Simulation summary

| crystal | symmetry | system | theory | remark | result |
|---|---|---|---|---|---|
| otherwise unpassivated Si(001)-(2×1) with Ge in the topmost layer | - | reaction C(CH3)3* → H* + CH2C(CH3)2(g) (β-hydride elimination; the group's β H atom goes to a surface Ge atom that is two bonds from its site) at the two atoms of one dimer (Ge-C(CH3)3 and Ge-H), 2.36 nm² simulation cell | RPBE//r2SCAN+rVV10 | not checked against measurements; a state with two lone dangling bonds may have a lower, spin-polarized form | ΔE(ads. products), pre-desorption reaction energy 0.89 eV |
| amorphous InGaZnO4 | - | O atom (bonded to 2 In and 1 Ga; to 3 In and 1 Ga without the defect; 3.71 Å from the defect) at interstitial H (charge -1; as a hydroxyl; nearest metals In at 2.5 Å, In at 2.5 Å, In at 2.6 Å, Zn at 2.9 Å and Ga at 3.1 Å) | DFT-r2SCAN | not checked against measurements; a learned potential made the glass; metals trap two of the electrons, and in HSE06 such forms are almost never as stable as charge +1; includes a lasting rearrangement of the glass; without the cell's charged background, about 0.2 eV higher per unit of positive charge; with the core hole its sign may differ | initial-state oxygen 1s core-electron binding energy minus its mean value in the film without defects -0.57 eV; defect-induced initial-state shift in the O 1s binding energy of the same atom -0.69 eV |
| gas-phase negative ion formation via e⁻ + GeOF2 → GeOF⁻ + F | - | - | ωB97M-V//ωB97X-D3(BJ) | not checked against measurements | thermochemical threshold Eth(0 K) 1.10 eV |
| reaction HCO(a) → CO(a) + H(a) on PtSi(011), Si termination, b < a < c axis convention | - | - | RPBE//rev-vdW-DF2 | - | barrier height from the adsorbed reactant to the transition state 0.52 eV |
| Ti at the Σ3 (112)[1-10] symmetric tilt grain boundary (coherent twin) in bcc Mo | - | substituting for Mo, 1.37 solute atoms per nm² | DFT-r2SCAN | the solute's site lies off the boundary plane | minimum Ti–Mo separation 2.75 Å; Bader charge of the Ti solute 1.21 e; expansion normal to the boundary relative to the clean boundary 0.00 Å |
| bromine transfer from adsorbed SiH3Br to the Si-terminated (10-11) surface of hexagonal MoSi2 to form adsorbed SiH3 | - | - | harmonic transition-state theory on optB88-vdW//rev-vdW-DF2 | the same calculation in rev-vdW-DF2 missed its lab check on barriers; the surface itself rearranges; the saddle is mainly another motion than the bond's breaking; further bonds break past the saddle | log10 of the reverse rate constant in s⁻¹ at 300 °C, per site at unit coverages 2.4 |
| a free-standing (010) film of 2 cation layers cut from antipolar orthorhombic (Pbca) Hf0.5Zr0.5O2 | - | indexed on a 10.0 × 5.2 × 5.1 Å cell, Hf and Zr in alternate planes, bare | HSE06 on r2SCAN+rVV10 geometries | not checked against measurements | energy of the parent bulk crystal relative to the bulk monoclinic (P21/c) phase 55.4 meV per cation |
| a-C:H with 36 at.% H (modeled as C96H54) | - | one HCl molecule, static geometry at the minimum-energy site of one simulation cell, centre 2.36 Å from the closest atom of the guest-free glass, closest contact H···H = 2.07 Å | r2SCAN+rVV10 | the glass is a bond-switching model; for the intact gas, which may also react with the glass | net charge of the molecule from Bader analysis -0.02 e; bond length of the molecule 1.299 Å; max. glass-atom displacement 0.23 Å; strain energy stored in the glass 0.12 eV |
| a-SiO2 functionalized with OH at 4.1 groups/nm² | - | surface O atom (bonded to Si, and to Zr of the adsorbate; accepting an H bond from O; 0.6 Å below the adsorbate-free surface's top heavy atom; one of 2 alike) beside the adsorbed product of the step O-H* + O-Zr(C5H5)(NMe2)2* → (O)2Zr(C5H5)(NMe2)* + HNMe2 (earlier: ZrCp(NMe2)3 binds at O-H and loses NMe2 as HNMe2), adsorption density 0.69 nm⁻² | HSE06 ΔSCF on r2SCAN+rVV10 geometries | its lab check passed, but had no case like this; one small patch, and a learned potential made the glass; the surface is metastable, as it has a lower form; the product may have lower forms | oxygen 1s ionisation energy referred to the adsorbate-free surface's vacuum level after calibration against a single measured line 536.98 eV; oxygen 1s core-electron binding energy shift (ΔCEBE) from the same level in the substrate -1.19 eV |
| Si | Fd-3m | Te on Si's site at the 30° Shockley partial, Burgers vector 1/6⟨112⟩, line along ⟨110⟩, glide plane (111), core structure: glide set, with its core atoms paired along the line, one defect per 15.4 Å of line | DFT-r2SCAN | not checked against measurements | +1/0 charge-state transition energy at the dislocation core, referenced to the bulk valence band edge 0.40 eV; (+2/+1) transition level above the bulk valence band maximum for the defect in bulk material 0.42 eV; (+1/0) transition level above the bulk valence band maximum for the defect in bulk material 0.67 eV |
| BaPdSn3 | No. 107 | r2SCAN-optimized geometry | r2SCAN + SOC | - | resistivity–mean free path product for transport along a, constant-λ approximation 18.6 ×10⁻¹⁶ Ω m²; ρλ along the c axis at constant λ 26.1 ×10⁻¹⁶ Ω m²; constant-mean-free-path ρλ (harmonic mean over the three principal axes) 20.6 ×10⁻¹⁶ Ω m² |
| F-43m InAs with [Mg_In] = 1.1×10²¹ cm⁻³ (6.25% of In sites) | - | regular array of uncharged dopant atoms, r2SCAN+rVV10-optimized cell of the undoped host, spin-orbit effects omitted | TASK on r2SCAN geometries | the same calculation in HSE06 missed its lab check | energy upshift ΔE of the fundamental absorption edge 0.745 eV; optical effective mass of the valence-band holes 0.515 m_0; unscreened Drude plasma energy 1.72 eV |
| amorphous Al2O3 with 7.2 OH per nm² | - | reaction MoOCl4 → MoOCl3* + Cl*, 1.11 nm² cell | HSE06-D3(BJ)//r2SCAN+rVV10 | r2SCAN+rVV10 missed its lab check on barriers; one patch of a glass that a learned potential made; the saddle may be that of another motion; the slab has a lower form | energy of the transition state with respect to the separated reactants -0.38 eV |
| wurtzite GaN with Sc on 50% of the cation sites | - | (0001) film at +3% biaxial strain, one quasi-random Ga24Sc24N48 cell, lowest unconstrained path found for polarization reversal in 48 formula units | DFT-PBEsol | not checked against measurements | polarization switching barrier 28.5 meV per formula unit |
| Ru(0001) (clean surface) | - | inhibitor layer of hexamethyldisilazane (bound by SiMe3(NHSiMe3) → Si2C6H18N* + ½ H2), 1.57 nm² periodic slab model | r2SCAN+rVV10 | this method missed its lab check on layers' densities and losses; its electronic state is in doubt | differential adsorption reaction energy per molecule, 1.9 → 2.5 molecules/nm² (negative = exothermic) -0.47 eV |
| CuAu-I AlAs2Ga | - | tin incorporated on the aluminum sublattice, chemically ordered alloy, elemental reservoirs (Δμi = 0 for all species) | rev-vdW-DF2 with HSE06 band edges | not checked against measurements | ΔHf (EF = E_VBM + Eg/2) 1.32 eV; defect charge state q (EF at midgap) 1 e |